Computed values

Q: What does HSE06 hybrid DFT give for Sc_Hf–Sr_Hf in o-hafnium oxide (space group Pca21, orthorhombic)?
A: The metastable double acceptor level (-2/-1) above Ev is 1.75 eV, the metastable double acceptor level (-2/-1) below Ec is 4.33 eV, the metastable triple acceptor level (-3/-2) above Ev is 1.48 eV and the metastable triple acceptor level (-3/-2) below Ec is 4.61 eV.